{"compound": "Ga2CuNiZn4", "space_group": "P4/mmm, no. 123", "method": "DFT-r2SCAN", "heat of formation [eV per atom]": 0.00}
{"compound": "AgGe", "space_group": "P6/mmm", "method": "DFT (LDA)", "remark": "doubtful: it includes the strain energy of another functional's geometry", "heat of formation [eV per atom]": 0.36}
{"compound": "NbHfPt2Se8", "space_group": "C2/m", "method": "DFT-HSE06", "remark": "doubtful: it includes the strain energy of another functional's geometry", "heat of formation [eV per atom]": -0.83}
{"compound": "Ru3Co2Sc6", "space_group": "Immm, no. 71", "method": "DFT (LDA)", "remark": "doubtful: it includes the strain energy of another functional's geometry", "heat of formation [eV per atom]": -0.41}